Within PBEsol, As1 Li3 O4 in I-42m is found to have a mean atomic volume of 10.4 Å^3/atom.